DFT results

- AlRuNb<sub>4</sub>C<sub>2</sub> (P-3m1): rSCAN density of electronic states g(E) within roughly 0.4 eV on either side of the Fermi level 0.475 states/eV per atom
- rutile-type ruthenia, Sb<sub>Ru</sub> center, 1 of 8 replaced: revPBE density of electronic states g(E) within roughly 0.4 eV on either side of the Fermi level 0.579 states/eV per atom
- Sn<sub>4</sub>Pd (Ccce): GGA-PBE density of electronic states g(E) within roughly 0.4 eV on either side of the Fermi level 0.415 states/eV per atom
- cobalt(II,III) sulfide (I4<sub>1</sub>/amd): AM05 density of electronic states g(E) within roughly 0.4 eV on either side of the Fermi level 0.598 states/eV per atom
- ordered Ti<sub>3</sub>Mo<sub>0.5</sub>W<sub>0.5</sub>CN (C2): r2SCAN meta-GGA density of electronic states g(E) within roughly 0.4 eV on either side of the Fermi level 0.464 states/eV per atom, energy relative to the composition-weighted average of Ti<sub>3</sub>WCN and Ti<sub>3</sub>MoCN in their Imm2 forms -0.434 meV/atom
- ZrVP (Pnma): GGA-PBEsol density of electronic states g(E) within roughly 0.4 eV on either side of the Fermi level 0.506 states/eV per atom
- Si7C (P-43m), N substituting for Si (next to 1 C), 1 in 28: GFN1-xTB (tight binding) density of electronic states g(E) within roughly 0.4 eV on either side of the Fermi level 0.218 states/eV per atom
- tungsten hemiboride (I4/mcm), Fe<sub>W</sub> center, 1-in-16 doping, with -2% equibiaxial strain parallel to (001): BLYP density of electronic states g(E) within roughly 0.4 eV on either side of the Fermi level 0.553 states/eV per atom, electron spin polarization in an energy window around E<sub>F</sub> -7.77 %, net spin magnetisation per cell 1.208 Bohr magnetons, largest local spin magnetic moment μ<sub>spin</sub> 1.248 Bohr magnetons
- HgSiN2 (R3m): GGA-PBEsol (remark: doubtful: the average over energy may be far from the value at the Fermi level itself, and can even change the other way) density of electronic states g(E) within roughly 0.4 eV on either side of the Fermi level 0.096 states/eV per atom
- Ga<sub>6</sub>N<sub>3</sub>P<sub>2</sub>As (P3m1), Mg<sub>Ga</sub> center (site 1 of 6), doped with 5.56% magnesium: PBEsol+D3(BJ) density of electronic states g(E) within roughly 0.4 eV on either side of the Fermi level 0.101 states/eV per atom
- ordered Hf<sub>0.5</sub>Zr<sub>0.5</sub> (R-3m), Sc<sub>Hf</sub> center, doped with 25% scandium: WC density of electronic states g(E) within roughly 0.4 eV on either side of the Fermi level 1.514 states/eV per atom
- GaHf<sub>2</sub>Sb<sub>3</sub> (P-4m2), W<sub>Hf</sub> center, doped with 25% tungsten: PBEsol+SOC density of electronic states g(E) within roughly 0.4 eV on either side of the Fermi level 0.371 states/eV per atom
- TaWS<sub>3</sub>Se (P3m1): GGA-PBE density of electronic states g(E) within roughly 0.4 eV on either side of the Fermi level 0.357 states/eV per atom
- Hf2Au (I4/mmm), neutral Au vacancy, under -0.75% of biaxial strain in the (001) plane, 27-atom cell: r2SCAN meta-GGA density of electronic states g(E) within roughly 0.4 eV on either side of the Fermi level 0.479 states/eV per atom
- RhCo (R-3m): RPBE density of electronic states g(E) within roughly 0.4 eV on either side of the Fermi level 1.348 states/eV per atom, electron spin polarization in an energy window around E<sub>F</sub> -35.24 %, largest local spin magnetic moment μ<sub>spin</sub> 1.931 Bohr magnetons
- ordered Hf<sub>0.75</sub>Zr<sub>0.25</sub>Se<sub>0.5</sub>S<sub>0.5</sub>Te (Cm): PBE+D3(BJ) density of electronic states g(E) within roughly 0.4 eV on either side of the Fermi level 0.216 states/eV per atom, energy relative to the composition-weighted average of Hf<sub>3</sub>ZrSe<sub>4</sub>Te<sub>4</sub> and Hf<sub>3</sub>ZrS<sub>4</sub>Te<sub>4</sub> in their Cm forms 1.366 meV/atom